Calculated properties

Q: What does r2SCAN give for a Ga atom (with a share of the trapped electrons; neighbours O at 1.85, 1.92 and 1.95 Å; nearest metal In at 2.62 Å; 2.16 Å from the defect) at an O vacancy holding one H (charge -1; as H on metal; the missing O was bonded to 1 In, 1 Ga and 2 Zn; nearest metals Zn at 1.8 Å, In at 2.0 Å, Ga at 2.2 Å, Zn at 2.3 Å and In at 3.4 Å) in a-InGaZnO4 (cooling rate 270 K/ps) (remark: such values missed their lab check; a learned potential made the glass; it may ionize in a larger cell; metals trap two of the electrons, and in HSE06 such forms are almost never as stable as charge +1; includes a lasting rearrangement of the glass)?
A: The ⁷¹Ga quadrupole coupling constant (C_Q) is 17.6 MHz and the electric-field-gradient (EFG) asymmetry η is 0.63.